First-principles data

compound	system	functional	remark	result
amorphous oxide of Ga and Zn in the atomic ratio 1:5	Zn atom (bonded to 4 O at 1.92 to 2.26 Å), non-defective cell, melt-quench realization 6	LAK on r2SCAN geometries	such values missed their lab check; a learned potential made the glass	C_Q(⁶⁷Zn) 34.2 MHz
vapor-phase conversion of BBr<sub>2</sub>CH<sub>3</sub> and Al(CH<sub>3</sub>)<sub>3</sub> into BBr(CH<sub>3</sub>)<sub>2</sub> and Al(CH<sub>3</sub>)<sub>2</sub>Br by exchange of ligands	-	PW6B95-D3(BJ)//ωB97X-D3(BJ)	not checked against measurements	enthalpy of activation at 298 K (singlet pathway, from separated reactants) -13.4 kJ/mol